Crystal & Space group & Method & Remark & ΔE$_{mix}$ vs. P21/m BiSb$_3$S$_6$ and P21/m BiSb$_3$Te$_6$ [meV atom⁻¹] \\
\hline
Bi$_2$S$_3$Sb$_6$Te$_9$ & #6 & r2SCAN meta-GGA & doubtful: it includes the strain energy of another functional's geometry & 11.34 \\
BiS$_3$Sb$_3$Te$_3$ & #6 & DFT (PBEsol) & doubtful: the cell and its end members may not have kept one structure & 30.91 \\